Calculations on rhombohedral Ba2PbSc4O9 (R-3m, #166) with PBEsol (remark: doubtful: the cell and its end members may not have kept one structure) yield an excess enthalpy over a mechanical mixture of R-3m Ba3Sc4O9 and R-3m Pb3Sc4O9 of 26.83 meV/atom.